Computed values

HISS predicts that oxygen vacancy near the a-SiO₂/a-InGaZnO₄ interface (model 2) (a-SiO₂ side of interface 2, d = 1.8 Å) (remark: one site in one model; shallow levels aren't counted) has a most stable defect charge state with the Fermi energy at the amorphous InGaZnO₄ valence-band edge of 2 e and an equilibrium charge state at E_F = E_C in a-InGaZnO₄ of 0.00 e.